Computed values

Within r2SCAN, Mg3Pd (space group Pmmn, #59) is found to have a plasma frequency of 6.44 eV, a rms Fermi velocity of 8.82 ×10⁵ m/s, a resistivity times mean free path of 11.2 ×10⁻¹⁶ Ω m², a lowest plasma frequency of 5.68 eV, a highest plasma frequency of 7.52 eV and a resistivity times mean free path along best axis of 8.80 ×10⁻¹⁶ Ω m².

Within r2SCAN+rVV10, Ag2NbF8 (space group C2/m, #12) is found to have an electrons per atom (filled shells, Ag 4d) of 9.6, a band centre from the Fermi level (filled shells, Ag 4d) of -1.82 eV, an electrons per atom (filled shells, Nb 4d) of 2.2, a band centre from the Fermi level (filled shells, Nb 4d) of -6.29 eV, an electrons per atom (filled shells, F 2p) of 5.5 and a band centre from the Fermi level (filled shells, F 2p) of -4.49 eV.

Within r2SCAN, LaMg3Pd2 (space group C2/m, #12) is found to have a resistivity times mean free path along worst axis of 23.7 ×10⁻¹⁶ Ω m².

Sc2AgGa3 (space group Pmm2) was studied in r2SCAN, where its magnetisation equals 0.025 T and its spin polarisation at Fermi level equals -14 %.

Within r2SCAN, Pd4Pt (space group R-3m) is found to have a mean interband ε2 from 800 to 2500 nm of 44.

Within r2SCAN+rVV10, Pt(NH3)4Cl2 (space group I4/mmm, #139) is found to have an energy above hull of 7 meV/atom, a cohesive energy of 3.49 eV/atom, a density of 2.64 g/cm³ and a formation energy with spin-orbit coupling of -0.542 eV/atom. In the lab, Pt(NH3)4Cl2 (phase not stated) shows a formation enthalpy of -725.5 kJ/mol.

RbIn2Sn2Br7 (space group Imm2, #44) was studied in r2SCAN+rVV10 shifted to the HSE06 gap, where its calculated onset above band gap equals 0.00 eV, its onset of direct absorption at 10 per μm equals 2.29 eV, its direct absorption at 589 nm equals 5.6 per μm and its efficiency of an ideal solar cell 0.5 μm thick by direct absorption equals 24.1 %.

KAu3Sn3 (space group Pmmn, #59) was studied in r2SCAN, where its width of hyperbolic range equals 0.00 eV and its mean interband ε2 from 800 to 2500 nm equals 44.